Simulation summary

DFT-HSE06 gives Rb6Mo2O9 in Fm-3m a calculated minimum direct energy gap of 2.97 eV and a calculated E<sub>g</sub> (with SOC) of 2.94 eV.